Q: What does r2SCAN+rVV10//rev-vdW-DF2 give for SiBr3Cl* → SiBr2Cl* + Br* on the Sc/Si-terminated ScSi(010) surface (lattice constants c < a < b) (remark: not checked against measurements)?
A: The reaction energy at infinite separation of the adsorbed species is -1.50 eV.

Task: estimate the rev-vdW-DF2 result for subsurface interstitial O under the Si-terminated ZrSi2(021) surface (axes c < a < b, the most weakly bound atom of an adsorbed layer of 9.8 O atoms/nm² (6 per cell), with the others left on the surface, most stable site up to 2.58 Å deep) (remark: metastable, as a structure with a displaced host atom lies lower).
Answer: magnitude of the largest host-atom displacement from all O in the simulation cell 1.37 angstrom and host deformation energy E_def (per cell, all O atoms combined) 3.31 eV

Task: estimate the r2SCAN result for ZnTe (F-43m) with Br on 1.56% of the Te sites (2.8×10²⁰ cm⁻³) (periodic array of neutral dopants, at the undoped r2SCAN+rVV10 lattice, no spin-orbit coupling) (remark: the same calculation in HSE06 missed its lab check).
Answer: Burstein–Moss shift of the undoped host at the same electron concentration in the rigid-band approximation 0.534 eV, optical mass for the same number of electrons added to the frozen bands of the undoped host 0.232 m₀ and unscreened Drude plasma frequency of the pure host with equivalent rigid-band electron doping 1.29 eV

Task: estimate the optB86b-vdW on r2SCAN geometries result for Co diffusion via vacancies in OsAl in Pm-3m (on the Os sublattice, in a pair with one Os vacancy) (remark: not checked against measurements; an upper bound; activation energies built on it missed their lab check).
Answer: migration energy for three-dimensional diffusion 2.84 eV and energy of the highest solute–vacancy exchange transition state above the lowest-energy solute–vacancy pair 2.82 eV